First-principles data

* PtCo, (001) surface slab, about 7 Å thick: r2SCAN+SOC DOS near EF (about ±0.2 eV) 1.065 states/eV per atom, maximum spin magnetic moment on a single atom 2.032 μ_B, maximum absolute m_orb over all atomic sites 0.076 μ_B
* monoclinic GeSi5(010) surface in P21/m, 5.8 Å film, hydrogen-capped: r2SCAN+rVV10 surface formation energy with respect to the bulk and H2 molecules 0.267 J/m²
* UIrSi3 in I4mm: PBEsol+D3(BJ) DOS near EF (about ±0.2 eV) 1.378 states/eV per atom, spin polarisation of the electronic states near the Fermi level 66.65 %, maximum spin magnetic moment on a single atom 1.910 μ_B
* monoclinic Ni2Os2Y4SiGe7 in Cm: PET-OMat-S (machine-learned potential) V/N 18.8 A^3/atom
* orthorhombic Pt2CoW in Cmcm: PBEsol DOS near EF (about ±0.4 eV) 0.893 states/eV per atom, spin polarisation of the electronic states near the Fermi level -15.07 %, maximum spin magnetic moment on a single atom 0.418 μ_B, excess enthalpy over a mechanical mixture of P63/mmc WCo3 and P63/mmc WPt3 -0.353 meV per atom
* VMn2Al5 in I4/mmm: PBEsol bulk elastic modulus 137 GPa
* VRh2Ga in I4/mmm, (100) surface, 7.8 Å film: r²SCAN theoretical electronic band gap 0.00 eV
* In5Ga3As8 in R3, Al substituting for Ga, 1 in 6: SevenNet-l3i5 (machine-learned potential) energy of substitution -0.28 eV
* orthorhombic AgPd3La2P4 in C222, point defect Cu_Pd (4-fold site), 1 in 9: PET-OMat-S (machine-learned potential) energy of substitution 0.76 eV
* Sc2SnN in R-3m, (11-20) surface, 8.2 Å film: optB88-vdW DOS near EF (about ±0.2 eV) 0.557 states/eV per atom
* monoclinic Cd2MgS3 in Cm, neutral point defect V_Cd (site 4 of 4), 36-atom cell: optPBE-vdW (remark: doubtful: the moment doesn't fit the electron count, so bands are partly filled on this k-mesh) net spin magnetic moment per cell 1.665 μ_B, maximum spin magnetic moment on a single atom 0.193 μ_B
* rhombohedral Y8As4PSe3 in R-3m, neutral point defect O_i, 32-atom cell: MS-B86bl DOS near EF (about ±0.4 eV) 0.224 states/eV per atom
* rhombohedral Al3Ag3Co in R3m: PBEsol (remark: without LO-TO splitting) highest Γ-point phonon frequency 331 cm⁻¹
* MnTiF6 in R-3, neutral Ti vacancy, 32-atom cell: r²SCAN theoretical largest energy gap near the Fermi level 1.857 eV, theoretical ε(lowest unoccupied) − ε(highest occupied) 0.000 eV
* monoclinic Ag2Ba4O(010) surface in P21/m, 11.7 Å film: HSE06 (remark: doubtful: it includes the strain energy of another functional's geometry) γ_surf 0.36 J/m²
* tetragonal ZrGeO4 (zirconium germanate) in I41/a, (101) slab, 4.4 Å film: rigid-ion Morse (force field) γ_surf 1.65 J/m²